FeRh₄Al₅ in P4/mmm by r2SCAN meta-GGA → formation energy per atom -0.97 eV/atom
Pd8P2Te in C2/m by r2SCAN meta-GGA → number of electrons in occupied 4d states per Pd atom 9.2, mean energy of the filled palladium 4d states measured from the Fermi level -3.23 eV, number of electrons in occupied 3p states per P atom 3.4, mean energy of the filled phosphorus 3p states measured from the Fermi level -5.54 eV, number of electrons in occupied 5s states per Te atom 1.8, mean energy of the filled tellurium 5s states measured from the Fermi level -12.51 eV
BaAg₂F₄ in I4₁/a by HSE06 hybrid DFT → computed energy gap 3.40 eV
OsO3F2 in P21/c by r2SCAN+rVV10 → effective mass of electrons 3.90 m₀
PdAu₂Zn₂ in R3̄m by r2SCAN meta-GGA → bulk modulus 141 GPa
C₁₅H₁₆O₄S in P1̄ by r2SCAN+rVV10 → splitting of the top two valence bands 0.18 eV
FeSbTe in P2/m by HSE06 hybrid DFT → computed energy gap 0.00 eV
La₂O₂Se in I4/mmm by r2SCAN meta-GGA → splitting of the top two valence bands 0.00 eV
YHfCo4 in F-43m by r2SCAN meta-GGA → number of electrons in occupied 4d states per Y atom 2.5, mean energy of the filled yttrium 4d states measured from the Fermi level -2.67 eV, number of electrons in occupied 5d states per Hf atom 3.0, mean energy of the filled hafnium 5d states measured from the Fermi level -2.50 eV, number of electrons in occupied 3d states per Co atom 7.8, mean energy of the filled cobalt 3d states measured from the Fermi level -2.27 eV
C₁₇H₁₁NdO₁₁ in P1̄ by r2SCAN+rVV10 → mean Nd Bader volume 15.9 Å^3, mean H Bader volume 4.7 Å^3, mean C Bader volume 8.6 Å^3, mean O Bader volume 15.8 Å^3
CsNaSiF₆ in P312 by r2SCAN shifted to the HSE06 gap → threshold energy for direct absorption of 1 per micrometer 9.46 eV, computed absorption threshold measured from the band-gap energy 0.73 eV, threshold energy for direct absorption of 10 per micrometer 10.11 eV, absorption coefficient at 589 nm from direct transitions 0.00 per μm, ideal solar cell efficiency for a 0.5 μm thick absorber with direct absorption only 0.0 %
pyrochlore Hg₂Mn₂SF₆ by r2SCAN+U → absolute value of the spin moment μS at the Mn site (SOC included) 4.27 μB